Computed values

stannite Cu$_{2}$ZnSiTe$_{4}$ / r2SCAN with spin-orbit coupling / VBM k-linear spin-splitting strength (r2SCAN+SOC) 0.15 eV Å / valley splitting at the valence band maximum (r2SCAN) 0.000 meV